Calculated properties

compound, system, method, remark, result
amorphous In-Zn oxide (In:Zn = 1:5), "In atom (bonded to 5 O; 2.74 Å from the defect) at interstitial H (charge +1; as a hydroxyl; nearest metals Zn at 2.2 Å, Zn at 2.4 Å, Zn at 2.4 Å, Zn at 2.7 Å and In at 2.7 Å)", r2SCAN meta-GGA, "such values missed their lab check, which had only other elements; a learned potential made the glass; includes a lasting rearrangement of the glass", ¹¹⁵In C_Q -224 MHz; quadrupole asymmetry parameter η 0.19
ZrCl4···HN(CH3)2 reactant complex on the gas-phase protonolysis pathway to Zr(N(CH3)2)Cl3 + HCl, multiplicity = 1, r2SCAN-D4//ωB97X-D3(BJ), not checked against measurements, enthalpy change from the free reactants at 298 K -100.7 kJ mol⁻¹